DFT results

vdW-DF-cx gives O8TiW3 (space group P2) (remark: doubtful: it includes the strain energy of another functional's geometry) an energy relative to the composition-weighted average of WO2 and TiO2 in their Pbcn forms of 69.62 meV atom⁻¹.